Calculated properties

Task: estimate the HSE06 result for Na2Bi2O2SSe (P4mm) (-1.5% uniaxial strain along [001]).
Answer: calculated band gap 1.59 eV

Task: estimate the r2SCAN result for Pt3Cu5 (R-3m) (remark: doubtful).
Answer: density of states within about 0.2 eV of the Fermi level 0.429 states/eV per atom

Task: estimate the HSE06 result for B₂FeMn (Amm2) (+4.5% biaxial strain in the (001) plane).
Answer: volume 9.2 Å³/atom

Task: estimate the r2SCAN result for MgZn3O4 (P3m1) (+0.75% uniaxial strain along [0001]).
Answer: energy relative to the unstrained cell 0.268 meV/atom and uniaxial stress, positive in tension 0.974 GPa